Calculated properties

We ran HSE12s on Ca1 Ge1 O8 S2 (R-3m) and found that its calculated smallest direct gap is 5.394 eV. We ran HSE06+D3 on ordered Al0.5Ga0.5Se (Cm) (in the AlGaTe2 lattice) and found that its calculated smallest direct gap is 1.143 eV and its hole mass (harmonic mean over directions) is 0.760 m_e. We ran r2SCAN+D3(BJ) on C2 N2 Te4 (P2_1/c) and found that its calculated smallest direct gap is 1.300 eV. When Ir1 K1 Te2 (R-3m) is calculated with HSE06, the calculated smallest direct gap is 1.711 eV, the shear modulus (Hill average) is 27.31 GPa, the Young's modulus (Hill average) is 69.05 GPa, the elastic constant C11 is 125.7 GPa, the elastic constant C12 is 36.34 GPa and the elastic constant C13 is 25.75 GPa. We ran r2SCAN on Bi1 P1 Se1 Sr4 (I4mm) and found that its calculated smallest direct gap is 0.677 eV. When MgZnSe2 (P3m1) (+1.5% uniaxial strain along [0001]) is calculated with r2SCAN, the calculated smallest direct gap is 2.192 eV. When Al1 Ga3 In1 Sb5 (Cm) (under uniaxial strain of -1.5% in the [1-100] direction) is calculated with LAK, the calculated smallest direct gap is 0.405 eV. We ran PBE0 on Ga2 Mg3 P4 (C2/c) (pressure: 6 GPa) and found that its calculated smallest direct gap is 2.194 eV. When Br1 I3 La2 O4 Y2 (I4mm) (in the La2Bi2O4I3Br lattice) is calculated with evGW0@PBEsol, the calculated smallest direct gap is 5.579 eV. We ran PBE0 on orthorhombic strontium zirconium oxide (Pnma) (biaxially strained by +3% in the (100) plane, cell otherwise fixed) and found that its calculated smallest direct gap is 5.809 eV. When C6H11F6N2P (P2_1/c) is calculated with r2SCAN+D3(BJ), the calculated smallest direct gap is 5.209 eV. We ran HSE12s on La2CI2 (P-3m1) and found that its calculated smallest direct gap is 0.871 eV. We ran r2SCAN on Cu2 S1 Sc2 Se2 Te1 (P1) (in the Cu2Al2Se2TeS lattice) and found that its calculated smallest direct gap is 1.385 eV. When LuAlH6 (R-3m) (at 8 GPa) is calculated with r2SCAN+D4, the calculated smallest direct gap is 3.194 eV. When Al2 Cu1 P1 Se2 (I-4m2) is calculated with WC, the calculated smallest direct gap is 1.004 eV. When Al1 C1 O1 Y1 (R-3m) (under uniaxial strain of -1.6% in the [11-20] direction) is calculated with HSE06, the calculated smallest direct gap is 1.922 eV. We ran MGGAC on ordered Ba0.75Sr0.25O (Cmmm) and found that its calculated smallest direct gap is 2.557 eV. We ran PBEsol on Al3 As2 In4 P5 (R3m) (under uniaxial strain of +3% in the [11-20] direction) and found that its calculated smallest direct gap is 0.681 eV. We ran SCAN on Rb2 Sb1 Sc1 Se4 (P2/m) and found that its calculated smallest direct gap is 1.567 eV. We ran LDA on I3 O1 P1 (Pmn2_1) and found that its calculated smallest direct gap is 2.085 eV. We ran r2SCAN on As7 B1 Ga6 (R3m) and found that its calculated smallest direct gap is 0.166 eV. When S4 Ta1 Y1 (P2/m) is calculated with r2SCAN+D3(BJ)+SOC, the calculated smallest direct gap is 0.521 eV. When C4 Co1 Cs1 O4 (I-4) (biaxially strained by -1.5% in the (001) plane) is calculated with GLLB-SC, the calculated smallest direct gap is 5.807 eV. When Ag2TiCl6 (R-3) (on the lattice of Ag2ZrCl6) is calculated with GW (G₀W₀@r2SCAN), the calculated smallest direct gap is 3.223 eV.